Calculated properties

a-InGaZnO4 at a low density of 4.75 g/cm³, Ga atom (with a share of the trapped electrons; neighbours O at 1.87, 1.89 and 1.94 Å; nearest metal In at 2.95 Å; 1.7 Å from the defect) at an O vacancy (charge 0; the missing O was bonded to 1 In, 1 Ga and 1 Zn; nearest metals In at 1.7 Å, Ga at 1.7 Å, Zn at 2.4 Å, Ga at 3.0 Å and Zn at 3.7 Å) by HSE06 on r2SCAN geometries (remark: such values missed their lab check; a learned potential made the glass) => quadrupole coupling C_Q of ⁷¹Ga 16.9 MHz, field-gradient asymmetry η 0.68